According to DFT (PBE), Ge2Au2Te5 (space group P-3m1) (remark: doubtful) has an average DOS within approximately ±0.2 eV of the Fermi level of 0.437 states/eV per atom. At the RPBE level, trigonal TiPdRuSi₆ (space group No. 156) shows an average DOS within approximately ±0.2 eV of the Fermi level of 0.482 states/eV per atom.